Computed values

Calculations on Zr2Co3Ni [R-3m] (-0.75% biaxial strain in the (10-10) plane) with mBEEF yield a density of states N(E) averaged over approximately EF ± 0.2 eV of 1.207 states/eV per atom.

With LDA, we obtain for orthorhombic MoPd₂ [Immm] a density of states N(E) averaged over approximately EF ± 0.2 eV of 0.692 states/eV per atom and a mean Fermi velocity ⟨vF⟩ of 4.549 10⁵ m/s.

Calculations on Nb2Co2In [P4/mbm] with optB88-vdW yield a density of states N(E) averaged over approximately EF ± 0.2 eV of 0.737 states/eV per atom.

With TPSS, we obtain for cubic Y₃Tl [Pm3̄m] (-1.5% biaxial strain parallel to (111)) a density of states N(E) averaged over approximately EF ± 0.2 eV of 1.442 states/eV per atom, a mean Fermi velocity ⟨vF⟩ of 2.320 10⁵ m/s, an E_strain of 4.333 meV atom⁻¹ and a direction-averaged in-plane stress σip (positive for tension) of -1.667 GPa.